## clean Ru(0001), reaction [C6H17N2Si]* + Ta(NMe2)5 → NMe2* + [C6H17N2Si]Ta(NMe2)4* (Ta(NMe2)5 = pentakis(dimethylamido)tantalum) at a full inhibitor layer of bis(dimethylamino)dimethylsilane (bound by SiMe2(NMe2)2 → SiC6H17N2* + ½ H2; 1.9 per nm²), 1.57 nm² supercell
optB88-vdW//r²SCAN+rVV10 results
remark: not checked against measurements; from a constrained structure, not a true saddle
ΔETS (vs. separated reactants): 2.50 eV
barrier height measured from the adsorbed state: 3.42 eV

## amorphous HfO₂ with 6.7×10¹⁴ OH/cm², reaction O-H* + HfCl4 → O-HfCl3* + HCl at a full inhibitor layer of aniline (bound by aniline + OH* → C6H6N* + H2O; 4.2 per nm²), less one molecule per cell,, 1.19 nm² supercell
optB88-vdW//r²SCAN+rVV10 results
remark: not checked against measurements; from a constrained structure, not a true saddle; one patch of a glass that a learned potential made; the top may be a constrained point on the way into the layer
ΔETS (vs. separated reactants): -0.53 eV
ΔE‡ shift of the TS level by the inhibitor (inhibited − uninhibited, best site on each): 0.96 eV

## TiN (100), bare, reaction [C2H2N3]* + Ru(tmm)(CO)3 → [C2H2N3]Ru(tmm)(CO)2* + CO (Ru(tmm)(CO)3 = tricarbonyl(trimethylenemethane)ruthenium) at a full inhibitor layer of 1,2,4-triazole (bound by triazole → C2H2N3* + ½ H2; 5.6 per nm²), 1.78 nm² supercell
r²SCAN+rVV10 results
remark: not checked against measurements; its electronic state is in doubt
ΔETS (vs. separated reactants): 0.66 eV
barrier height measured from the adsorbed state: 1.31 eV

## amorphous Si3N4 with 4.3 NH2 and 4.3 NH per nm², reaction [C6H3N3]H* + RuO4 → [C6H3N3]ORuO2(OH)* at a full inhibitor layer of benzotriazole (bound by benzotriazole + NH2* → C6H4N3* + NH3; 3.4 per nm²), less one molecule per cell,, 1.16 nm² cell
r²SCAN+rVV10 results
remark: not checked against measurements; its edge-sharing tetrahedra may be unusually reactive; one patch of a glass that a learned potential made; the slab has a lower form
ΔETS (vs. separated reactants): 0.38 eV
barrier height measured from the adsorbed state: 1.08 eV
E(adsorbed products) − E(separated reactants): -1.51 eV

## amorphous SiO₂ with 4.1×10¹⁴ OH/cm², reaction [C2H3O2]* + Ru(PhEt)(Et-chd) → [C2H3O2]Ru(PhEt)* + Et-chd (Ru(PhEt)(Et-chd) = (1-ethyl-1,4-cyclohexadiene)(ethylbenzene)ruthenium) at a full inhibitor layer of acetic acid (bound by AcOH + OH* → C2H3O2* + H2O; 3.4 per nm²), less one molecule per cell,, 1.45 nm² supercell
optB88-vdW//r²SCAN+rVV10 results
remark: not checked against measurements; from a constrained structure, not a true saddle; one patch of a glass that a learned potential made; the products lie above the transition state; the slab has a lower form
ΔETS (vs. separated reactants): 1.26 eV

## clean W(110), reaction HfCl4 → HfCl3* + Cl* at a full inhibitor layer of diethyl sulfide (bound by Et2S → C2H5S* + C2H5*; 2.7 per nm²), less one molecule per cell,, 1.48 nm² supercell
optB88-vdW//r²SCAN+rVV10 results
remark: not checked against measurements
ΔETS (vs. separated reactants): -1.93 eV
barrier height measured from the adsorbed state: 0.35 eV
ΔE‡ shift of the TS level by the inhibitor (inhibited − uninhibited, best site on each): 0.52 eV
E(adsorbed products) − E(separated reactants): -2.01 eV

## amorphous Al₂O₃ with 7.2×10¹⁴ OH/cm², reaction O-H* + MoCl5 → O-MoCl4* + HCl at a full inhibitor layer of methanethiol (bound by MeSH + OH* → CH3S* + H2O; 4.5 per nm²), 1.11 nm² supercell
rev-vdW-DF2//r²SCAN+rVV10 results
remark: not checked against measurements; one patch of a glass that a learned potential made; the slab has a lower form
ΔETS (vs. separated reactants): 0.67 eV
barrier height measured from the adsorbed state: 2.08 eV
ΔE‡ shift of the TS level by the inhibitor (inhibited − uninhibited, best site on each): 1.68 eV
E(adsorbed products) − E(separated reactants): -0.66 eV
overall reaction energy, separated reactants to separated products: -0.32 eV

## clean Cu(111), reaction RuO4 → RuO3* + O* at a full inhibitor layer of 2,2,6,6-tetramethyl-3,5-heptanedione (enol) (bound by Hthd → C11H19O2* + ½ H2; 1.3 per nm²), 1.48 nm² supercell
rev-vdW-DF2//r²SCAN+rVV10 results
remark: not checked against measurements; from a constrained structure, not a true saddle; the inhibitors move aside, over an unknown barrier
ΔETS (vs. separated reactants): -2.43 eV
barrier height measured from the adsorbed state: 0.56 eV
ΔE‡ shift of the TS level by the inhibitor (inhibited − uninhibited, best site on each): -0.64 eV

## amorphous TiO₂ with 4.1×10¹⁴ OH/cm², reaction [C2H3O2]* + Ru(tmm)(CO)3 → [C2H3O2]Ru(tmm)(CO)2* + CO (Ru(tmm)(CO)3 = tricarbonyl(trimethylenemethane)ruthenium) at a full inhibitor layer of acetic acid (bound by AcOH + OH* → C2H3O2* + H2O; 4.1 per nm²), 1.46 nm² supercell
r²SCAN+rVV10 results
remark: not checked against measurements; an unconfirmed saddle; one patch of a glass that a learned potential made
ΔETS (vs. separated reactants): 1.18 eV
barrier height measured from the adsorbed state: 1.97 eV

## hydroxylated (1̄11) surface of monoclinic ZrO₂, bearing 4.5 bridging OH groups per square nanometre, reaction O-H* + HfCl4 → O-HfCl3* + HCl (first ligand exchange), 1.33 nm² surface cell
r²SCAN+rVV10 results
remark: this method missed its lab check on barriers
relative energy of the transition state (zero = separated reactants): -2.29 eV
ΔE‡_rev (referenced to an intermediate): 1.01 eV
maximum uphill energy along the full pathway through desorption, from any state to any later one: 1.33 eV